DFT results

Fe$_{2}$NiRh$_{9}$ (space group P4/mmm, no. 123) by DFT (r2SCAN) → largest spin moment within a sphere 3.36 μB
Ba$_{2}$Ga$_{5}$Ge (space group Cmcm, no. 63) by DFT (r2SCAN) → states at the Fermi level 0.30 per eV per atom
F$_{7}$Li$_{2}$Tc (space group C2/c, no. 15) by DFT (r2SCAN) → magnetic moment 0.00 μB per atom
La2AuZnGe2 (space group Pmm2) by DFT (r2SCAN) → log moment slope with log volume 1.56, hydrostatic bulk modulus 79.8 GPa